Formula, Case, Theory, Remark, Result
fluorine interstitial (F_i) in a-In-Ga-Zn-O with In:Ga:Zn = 2:3:1, "fluoride site at q = -1, F–In bond lengths 2.09 and 2.23 Å, Fermi level at the CBM, referenced to ½F₂", DD-PBE0, a learned potential made the glass; not checked against measurements; one site in one model, formation energy (charge -1) -3.96 eV
Mo(321) with adsorbed CH, -, r2SCAN+rVV10//rev-vdW-DF2, the same calculation in rev-vdW-DF2 missed its lab check, formation energy (against CH4(g) and H2(g)) 0.45 eV
Ru(101̄1) with adsorbed CCOH, -, optB88-vdW//rev-vdW-DF2, the same calculation in rev-vdW-DF2 missed its lab check, "formation energy (against CH4(g), H2O(g) and H2(g)) 2.14 eV"
N_O in amorphous In-Ga-Zn-O (In:Ga:Zn = 10:1:1), "on the site of the oxygen atom that had bonds of 1.83, 1.94 and 2.13 Å to Ga, Zn and In, E_F at the bottom of the conduction band, with respect to ½N₂ and ½O₂", DD-PBE0, "a learned potential made the glass; not checked against measurements, and a related check on crystals missed; a single hole may be bound too weakly; one site in one model; may include the glass's own relaxation", formation energy (charge 0) 4.66 eV
N_O in a-InGaZnO₄ (cooling rate 270 K/ps), "E_F = E_CBM, chemical potentials from ½N₂ and ½O₂, O site with bonds of 1.84 Å to Ga, 1.98 and 2.15 Å to Zn and 2.20 Å to In before substitution", HISS, "a learned potential made the glass; not checked against measurements, and a related check on crystals missed; one site in one model", formation energy (charge +1) 6.80 eV; formation energy (charge -1) 3.49 eV
adsorbed C2 on Al/Ir-terminated IrAl(110), -, RPBE//rev-vdW-DF2, the same calculation in rev-vdW-DF2 missed its lab check, formation energy (against CH4(g) and H2(g)) 4.15 eV
"HCO/TiSi₂(021) adsorption system (C49 phase, Si outermost layer, axes ordered a < c < b)", -, RPBE//rev-vdW-DF2, the same calculation in rev-vdW-DF2 missed its lab check, "formation energy (against CH4(g), H2O(g) and H2(g)) 1.89 eV"
H interstitial near the amorphous ZrO₂/amorphous Al₂O₃ interface, "site in a-Al₂O₃ at 2.2 Å from interface no. 1, bound to 1 O in the +1 state and to 1 Al in the -1 state, Fermi energy at the a-ZrO₂ valence band edge, vs. H₂ molecules", HISS, "one site in one model; the H stays a proton, with its electrons on the stack's own atoms; not checked against measurements", formation energy (charge 0) 1.17 eV
O-site N in amorphous In-Zn mixed oxide ([In]:[Zn] = 1:5), "O site originally coordinated by three Zn (2.02, 2.04, 2.05 Å) and one In (2.30 Å), E_F at the CBM, referenced to ½N₂ and ½O₂", r2SCAN meta-GGA, "a learned potential made the glass; not checked against measurements, and a related check on crystals missed; one site in one model", formation energy (charge +1) 4.72 eV; formation energy (charge -1) 4.00 eV
CH₃O/t-MoSi₂(112) (Si-terminated), -, rev-vdW-DF2, this method missed its lab check, "formation energy (against CH4(g), H2O(g) and H2(g)) -0.33 eV"
SiH adsorbed on the (010) surface of ScSi with mixed Sc/Si termination (lattice parameters c < a < b), -, rev-vdW-DF2, this method missed its lab check; the program warned about an electronic state, formation energy (against SiH4(g) and H2(g)) -0.84 eV
F_O in amorphous In-Ga-Zn-O (In:Ga:Zn = 1:1:2), "on O site, pre-defect bond distances 1.83 Å to Ga and 1.95/1.97/2.05 Å to Zn, E_C − E_F = 0, w.r.t. ½F₂ and ½O₂", HSE06 hybrid DFT, a learned potential made the glass; not checked against measurements; one site in one model, formation energy (charge +1) -0.33 eV; formation energy (charge -1) 1.02 eV
interstitial H near the interface of HfO2/SiO2 on Si(001), "0.2 Å into the Si from interface 1, the upper (001) face of Si against SiO2, bonded to 2 Si at charge +1, bonded to 1 Si at charge -1, Fermi level at the VBM of Si, against H2 molecules", HSE06 hybrid DFT, one site in one model; not checked against measurements, formation energy (charge +1) 0.21 eV; formation energy (charge 0) 0.92 eV; formation energy (charge -1) 1.85 eV
O-site N in amorphous In-Zn mixed oxide ([In]:[Zn] = 2:1), "on O site, pre-defect bond distances 1.98 Å to Zn and 2.12/2.12/2.59 Å to In, E_C − E_F = 0, w.r.t. ½N₂ and ½O₂", r2SCAN meta-GGA, "a learned potential made the glass; not checked against measurements, and a related check on crystals missed; one site in one model", formation energy (charge +1) 5.29 eV
interstitial N₂ in amorphous InGaZnO_x (In:Ga:Zn = 2:2:1), "average over void-adjacent sites, E_F = E_C, referenced to gas-phase N₂", r2SCAN meta-GGA, a learned potential made the glass; not checked against measurements; without dispersion, formation energy (charge 0) 0.84 eV
single Ir atom adsorbed on Ir(111) with 3.9 preadsorbed O atoms per nm², periodic surface cell of 1.03 square nanometres, optB88-vdW//rev-vdW-DF2, the same calculation in rev-vdW-DF2 missed its lab check on clean surfaces, formation energy (against Ir(s)) 1.16 eV; change in adsorption energy from the clean surface (positive if weaker) -0.58 eV